At the PET-OMAD-S+D3(BJ) (machine-learned potential) level, Be4HgS5 (I-4m2, #119) (-2% uniaxial strain along [110]) shows an energy relative to the unstrained cell of 1.665 meV/atom and a uniaxial stress, positive in tension of -1.690 GPa. At the SG4 level, Ba3Ga3Ge2SbO14 (P321) shows a volume of 14.5 Å³ per atom. According to PBEsol+D3(BJ)-ATM+SOC, InTlFr2Br6 (Fm-3m, #225) has a volume of 36.2 Å³ per atom. At the r2SCAN+rVV10 level, AgHfMg4 (P4/mmm, #123) (remark: doubtful: it relaxed to a cell whose proportions differ from the given one's by over 8%) shows a volume of 20.2 Å³ per atom. Experimentally, AlCuTe2 (I-42d) at ambient pressure has a band gap of 2.06 eV. According to LDA, AlCuTe2 (Pm, #6) (at 0.5 GPa) has a theoretical smallest direct gap of 0.649 eV. According to r²SCAN, CdHgTe2 (Pmn21) (at 1 GPa) has a lowest optical phonon at the zone centre (negative if imaginary) of 16.21 cm⁻¹. At the PBEsol+DMFT level, NiPrB2 (Amm2, #38) (remark: 4f levels left out) shows a theoretical band gap of 0.00 eV. At the TM level, CsAlSeS (Ama2) (+1% uniaxial strain along [001], other dimensions held) shows a theoretical band gap of 3.13 eV. According to MS2, CuCo3 (P4/mmm, #123) has a density of states within about 0.2 eV of the Fermi level of 0.758 states/eV per atom, a mean Fermi velocity of 3.444 10⁵ m/s, a spin polarisation near the Fermi level of -59.39 % and a largest spin moment on one atom of 1.736 μB. According to MS-PBEl, pyrite-type MgO2 (-1% biaxial strain in the (001) plane) has a volume of 9.6 Å³ per atom. At the r2SCAN0 level, HgMgTe2 (Amm2, #38) shows a volume of 33.9 Å³ per atom. According to r2SCAN+rVV10, In2Ag3Cu (P2/m, #10) has a formation energy of 0.01 eV per atom.